{"formula": "FeZnBi₂O₆", "sg": "R3", "xc": "r²SCAN+U", "highest spin moment in any atom-centred sphere [μB]": 3.90}
{"formula": "Na3RhO4", "sg": "P2/c", "xc": "r2SCAN", "highest spin moment in any atom-centred sphere [μB]": 0.84}
{"formula": "La2Co4Ge3Sb", "sg": "P4mm", "xc": "r2SCAN", "highest spin moment in any atom-centred sphere [μB]": 1.20, "stabilization energy of the best altermagnetic state over the best competing magnetic state [meV per magnetic atom]": -82}
{"formula": "IrMn₈Nb₃", "sg": "P3m1", "xc": "r2SCAN", "highest spin moment in any atom-centred sphere [μB]": 3.08}